DFT results

With r2SCAN, we obtain for Sr₄Se₃S in Pm3̄m, cubic a formation enthalpy of -2.39 eV/atom.
Calculations on LaRbO₂ in R3̄m, rhombohedral with PBE+D3 (remark: doubtful: it includes the strain energy of another functional's geometry) yield a formation enthalpy of -2.63 eV/atom.
Calculations on Al₄InSb₅ in Imm2, orthorhombic with vdW-DF-cx (remark: doubtful: it includes the strain energy of another functional's geometry) yield a formation enthalpy of -0.13 eV/atom.
With MS2, we obtain for Al₄La in I4/mmm, tetragonal (remark: doubtful: it includes the strain energy of another functional's geometry) a formation enthalpy of -0.40 eV/atom. Measurements on Al4La (β') find a formation enthalpy of -176 kJ/mol.